Within r2SCAN with semicore states, an O atom (bonded to 1 In, 1 Ga and 2 Zn at 1.90 to 2.18 Å) in amorphous InGaZnO₄ quenched at 270 K/ps (undefected host, quenched structure no. 4) (remark: such values missed their lab check; a learned potential made the glass) is found to have a ¹⁷O quadrupolar coupling constant C_Q of -3.42 MHz.